Calculated properties

r2SCAN+rVV10 gives Ga5Sb3Te3 in Pmm2 a density of 5.53 g/cm³, an energy above competing phases of 24 meV/atom and a cohesive energy of 3.10 eV/atom.
RPBE predicts that a (001)-oriented BaGe5 surface in Imma has an adsorption energy of H by RPBE of 0.44 eV.
band alignment (HSE06, as a correction to r2SCAN+rVV10) gives a (11-20)-oriented AlZnSbTe surface in R3m a limiting barrier from rutile TiO2 by HSE06 of -3.03 eV, a barrier for holes from rutile TiO2 by HSE06 of -3.03 eV and a barrier for electrons from rutile TiO2 by HSE06 at the most stable face of 1.79 eV.
DFT-PBEsol predicts that interstitial Li in HoY3Fe4Ge8O28 in P1 (remark: may include the filling of a band) has a binding energy of one added Li atom of 1.76 eV and a voltage for one added Li atom of 1.76 V.
DFT-r2SCAN gives kingstonite (Rh3S4) in C2/m a volume of 16.0 Å³/atom.
DFT-r2SCAN predicts that tetragonal Mn3Ge has a largest atomic moment of 3.60 μB, a magnetisation of 0.27 T, a size of the spin polarisation at Fermi level of 57 % and a lead of parallel spins over the best other order of -153 meV per magnetic atom. Measurements on it find an ordered moment of 1.7 μB (D0_22, for Mn, 298 K, composition Mn3.4Ge, site II, alternative solution) and a saturation magnetisation of 0.09 T (D0_22, 298 K).
r2SCANh predicts that Sr16Ge15VO48 in Fm-3m has an energy of formation of -2.49 eV/atom.
r2SCAN+rVV10 predicts that ZnSb2F8 in C2/m has a density of 4.93 g/cm³, an energy above competing phases of 24 meV/atom and a cohesive energy of 3.82 eV/atom.
r2SCANh predicts that NiLi2O2 in P-3m1 has a calculated band gap of 4.59 eV.
r2SCAN+D4 predicts that HfCl in R-3m has a net moment of 0.00 μB/atom.
DFT-HSE06 predicts that ordered Hg0.2Zn0.8Se in R3m has a calculated band gap of 1.26 eV.
DFT-r2SCAN gives a (20-21)-oriented IrTc surface in P-6m2 a surface energy of 3.27 J/m2.
DFT-r2SCAN predicts that ordered ZnTe0.5S0.5 in I-42d has a volume of 23.7 Å³/atom.
DFT-r2SCAN gives HfZn2Al in P4/mmm an energy of formation of -0.36 eV/atom.
r2SCAN+rVV10 gives Ho4In3 in R-3 (remark: 4f moments left out) a largest atomic moment of 0.36 μB, a magnetisation of 0.00 T, a size of the spin polarisation at Fermi level of 0.00 % and a lead of parallel spins over the best other order of -27 meV per magnetic atom.
HSE06 with spin-orbit coupling where it matters, averaged at 300 K, over all directions predicts that IrSb2 in P21/c has a mean hole mass in HSE06 of 0.32 mₑ.